Q: What does r2SCAN give for BaCa2SiO5 (space group P-42m)?
A: The volumetric mass density is 3.956 g/cc, the average nearest-neighbor distance is 2.025 angstrom, the cell parameter a is 5.093 angstrom, the c lattice constant is 5.269 angstrom, the average distance between Ba and its 6 nearest neighbours is 2.585 angstrom and the average distance between Ca and its 6 nearest neighbours is 2.490 angstrom.

Q: What does HSE06 give for Ga2ZnGeO6 (space group R3)?
A: The volumetric mass density is 6.379 g/cc, the average nearest-neighbor distance is 1.908 angstrom, the cell parameter a is 4.992 angstrom, the c lattice constant is 13.51 angstrom and the ⟨d⟩ from the Ga site to its 6 NNs is 2.000 angstrom.